At the hybrid DFT (HSE06) level, silver on the gallium site (AgGa) in β-gallium oxide [C2/m] (charge 0, spin 1, on the Ga site with 6 O at a mean 2.00 Å, about Cs symmetry, nucleus: Ga with 6 O at 1.93 to 2.09 Å, 3.13 Å from the atom with the most spin, mean of 2 alike) (remark: the isotropic part lacks core polarization) shows a Fermi contact term for ⁶⁹Ga of -15.4 MHz and a b(⁶⁹Ga) (axial hf term, A∥ = a + 2b) of 0.17 MHz.
At the r2SCAN on HSE06 geometries level, As on N's site next to As on N's site in wurtzite GaN [P63mc] (charge +1, spin 1/2, about Cs symmetry, nucleus: Ga with 2 N at 1.87 Å and 2 As at 2.29 Å, 2.29 Å from the atom with the most spin) (remark: the isotropic part lacks core polarization; in a test radical the isotropic part was over 25% off the all-electron value) shows a Fermi contact term for ⁶⁹Ga of -25.8 MHz and a b(⁶⁹Ga) (axial hf term, A∥ = a + 2b) of 26.9 MHz.
At the hybrid DFT (HSE06) level, silicon on the gallium site neighboring nitrogen on the phosphorus site (SiGa–NP) in GaP (gallium phosphide) (charge 0, spin 1/2, about Cs symmetry, nucleus: Ga with 4 P at 2.35 to 2.41 Å, 4.07 Å from the atom with the most spin, mean of 2 alike) (remark: probably depends on the cell's size; the isotropic part lacks core polarization) shows a Fermi contact term for ⁶⁹Ga of 188 MHz and a b(⁶⁹Ga) (axial hf term, A∥ = a + 2b) of 4.70 MHz.
According to r2SCAN on HSE06 geometries, Ga on As's site next to a vacancy of As in zinc-blende GaAs [F-43m] (charge 0, spin 1/2, about C1 symmetry, nucleus: Ga with 3 As at 2.43 to 2.51 Å and 1 Ga at 2.48 Å, 2.48 Å from the atom with the most spin) (remark: the isotropic part lacks core polarization; in a test radical the isotropic part was over 25% off the all-electron value) has a Fermi contact term for ⁶⁹Ga of 447 MHz and a b(⁶⁹Ga) (axial hf term, A∥ = a + 2b) of 38.6 MHz.